First-principles data

* Ca-doped ZnO (P63mc, 2.78% of Zn sites substituted, 1.2×10²¹ cm⁻³), non-SOC calculation, ordered array of neutral impurities, host at its undoped r2SCAN lattice constants: r²SCAN (remark: not checked against measurements) dopant scattering potential for electrons (rms matrix element times cell volume, between states 0.60 Å⁻¹ apart and 1.05 eV from the band edge) 42 eV Å³
* surface reaction Al(CH3)2Cl_ads → Al(CH3)2_ads + Cl_ads on CoAl(110), Al/Co termination: harmonic transition-state theory on RPBE//rev-vdW-DF2 (remark: it probably has a faster way to split; no saddle was found on the path) log10 of the backward rate constant in s⁻¹ (300 °C, per site at unit coverages) 10.9, log10 of the reaction probability per collision from the gas (300 °C) -0.3
* gallium arsenide GaAs, chlorine on the arsenic site (Cl_As), neutral, Cl relaxed off-center: r2SCAN + T-matrix and Boltzmann transport (remark: this method missed its lab check; rough, as an atom is too loosely held to be harmonic) threshold defect concentration (lowering the lattice thermal conductivity at 300 K by 10%) 2.2e+18 cm⁻³, threshold defect concentration (lowering the lattice thermal conductivity at 300 K by 50%) 3.3e+19 cm⁻³
* Ru(CH2CHCH2)(CH2CCH2) adsorbed on Ru(0001): rev-vdW-DF2 (remark: this method missed its lab check) formation energy (against Ru(s), CH4(g) and H2(g)) 4.99 eV
* the reaction cyclo[CCCHCHCHCH]* + O* → cyclo[CCCCHCHCH]* + OH* on Rh(211): harmonic transition-state theory on r2SCAN+rVV10//rev-vdW-DF2 (remark: the same calculation in rev-vdW-DF2 missed its lab check on barriers; the slab's lower magnetic state isn't used) log10 of the forward rate constant in s⁻¹ (200 °C, per site at unit coverages) -2.7, log10 of the forward rate constant in s⁻¹ (300 °C, per site at unit coverages) 0.2, log10 of the forward rate constant in s⁻¹ (400 °C, per site at unit coverages) 2.2, log10 of the backward rate constant in s⁻¹ (300 °C, per site at unit coverages) 0.3
* N_O defect in melt-quenched amorphous InGaZnO4 (quench rate: 270 K/ps): HSE06 (relaxed in HSE06) (remark: a learned potential made the glass; not checked against measurements, and a related check on crystals missed; the sites that gave a value needn't be typical) standard deviation over sites of the reaction energy of filling the O vacancy (from ½N2, charge 0 when empty and -1 when filled, Fermi level at the conduction band minimum) 0.54 eV, standard deviation over sites of the reaction energy of filling the O vacancy (from ½N2, charge +2 when empty and -1 when filled, Fermi level at the conduction band minimum) 0.93 eV
* second transition state in the aqueous cleavage of the Si-N bond of Si(OH)2-NH in the ring Si(OH)2NH(SiH2NH)3 (a cluster model of silicon nitride) by water (helped by H3PO4), 3 further explicit waters, etchant at 1 mol/L, associative path; at this point: H transfer: ωB97M-V/SMD//B3LYP-D4 Si-N Wiberg bond order (bond to the leaving group) 0.40, intrinsic atomic orbital charge on the central Si 1.81 e, intrinsic atomic orbital charge on the leaving N -0.94 e
* HfZrO4 (Pc), interstitial H next to interstitial O, polar orthorhombic phase, Hf and Zr in alternate (001) planes, charge -1, at a 3-fold site of O, C1 symmetry, local vibrational mode: the 2nd highest of 3 found about its light atoms, a bend or wag of H across its bond to O: r²SCAN (remark: further local modes may be missing) isotope shift of the harmonic wavenumber (¹⁸O in place of ¹⁶O at the defect's O) -2.7 cm-1
* clean (110) surface of molybdenum, surface Mo atom (bonded to 10 Mo, and to S of the adsorbate; 0.1 Å above the adsorbate-free surface's top heavy atom; one of 2 alike) beside intact adsorbed EtSH, areal coverage of 0.89 per square nanometer: r2SCAN on r2SCAN+rVV10 geometries (remark: at best metastable, as a reacted form is lower) Bader charge of Mo (ground state) 0.12 e, Bader charge of Mo (with the core hole, counting its charge) -0.32 e
* gadolinium-doped Hf0.5Zr0.5O2 in the polar Pca2_1 phase, Gd on 6.25% of cation sites with compensating V_O on 1.56% of O sites, (111) film, -3% biaxial strain, Hf15Zr15Gd2O63 SQS cell, homogeneous polarization switching via the tetragonal phase: DFT-LDA (remark: not checked against measurements) switching barrier 34.9 meV per formula unit, energy of the reversed state relative to the start, with the dopants left in place 25.1 meV per formula unit, spontaneous polarization (half the charge switched along c) 53.5 μC/cm²
* Ni3Al intermetallic (Pm-3m), interstitial chlorine (Cl_i), most favorable site, Cl 6-fold coordinated to Ni, μ_Cl referenced to HCl consumed and H2 formed: r²SCAN (remark: not checked against measurements; run without spin, though r2SCAN would give the crystal moments; the small cell strains the interstitial, raising its energy) solution energy (without zero-point energy) 5.09 eV, solution energy (with zero-point energy) 5.11 eV
* a-InGaZnO (In:Ga:Zn = 3:1:1), In atom (bonded to 5 O; 3.97 Å from the defect) at interstitial H (charge -1; as a hydroxyl; nearest metals Zn at 2.3 Å, Zn at 2.4 Å, Ga at 2.5 Å, Ga at 2.6 Å and In at 2.6 Å): r²SCAN (remark: such values missed their lab check, which had only other elements; a learned potential made the glass; it may ionize in a larger cell; metals trap two of the electrons, and in HSE06 such forms are almost never as stable as charge +1) quadrupole coupling C_Q of ¹¹⁵In -105 MHz, field-gradient asymmetry η 0.76